First-principles data

Within RPBE, In_1 on Al(111) (remark: the same calculation in r2SCAN+rVV10 missed its lab check on metal adatoms) is found to have an atomic adsorption energy with respect to the isolated atom (negative means binding) of -1.915 eV.
Within DFT (PBEsol), S_1 on Mo(211) (remark: not checked against measurements) is found to have an atomic adsorption energy with respect to the isolated atom (negative means binding) of -6.458 eV.
a single Ta adatom on monolayer MoSe2 was studied in HSE06+D3(BJ)//r²SCAN+rVV10 (remark: the same calculation in r2SCAN+rVV10 missed its lab check on metal adatoms; the adatom is metastable, as it's lower once it enters or rearranges the surface), where its atomic adsorption energy with respect to the isolated atom (negative means binding) equals -2.520 eV.
Within RPBE, an isolated Ge adatom on H-covered Ru(0001) (1 ML H, fcc sites) (remark: not checked against measurements) is found to have an atomic adsorption energy with respect to the isolated atom (negative means binding) of -3.228 eV.
Ag adatom (single, isolated) on monolayer h-BN was studied in DFT (PBEsol) (remark: the same calculation in r2SCAN+rVV10 missed its lab check on metal adatoms), where its atomic adsorption energy with respect to the isolated atom (negative means binding) equals -0.139 eV.
a single Bi adatom on bare NiSi(010), in the setting Pnma, whose b is the shortest axis was studied in rev-vdW-DF2 (remark: the same calculation in r2SCAN+rVV10 missed its lab check on metal adatoms; the thin slab distorts; the surface is metastable, as it has a lower form), where its atomic adsorption energy with respect to the isolated atom (negative means binding) equals -3.635 eV.
Within DFT (PBEsol), Cl_1 on Pd(111) (remark: not checked against measurements) is found to have an atomic adsorption energy with respect to the isolated atom (negative means binding) of -3.568 eV.
a single Pt atom adsorbed on the Ag(111) surface at a biaxial tensile strain of 1.5% was studied in r²SCAN+rVV10 (remark: this method missed its lab check on metal adatoms), where its atomic adsorption energy with respect to the isolated atom (negative means binding) equals -4.078 eV.